Computed values

We ran r2SCAN+rVV10 shifted to the HSE06 gap on Cl$_2$IRb [R$\bar{3}$m] and found that its refractive index at long wavelengths is 1.93, its electronic permittivity is 3.73, its refractive index at 589 nm is 2.00, its birefringence at long wavelengths is 0.667, its birefringence at 589 nm is 0.781 and its onset of direct absorption at 1 per μm is 3.50 eV.

We ran DFT-r2SCAN on AlB2-type Si$_2$U (remark: metallic, and in good metals electrons carry most of the heat) and found that its bulk over shear modulus is 1.65, its longitudinal sound speed is 4.62 km/s, its transverse sound speed is 2.67 km/s, its mean sound speed is 2.97 km/s, its Debye temperature is 334 K and its minimum lattice thermal conductivity is 0.79 W/(m K).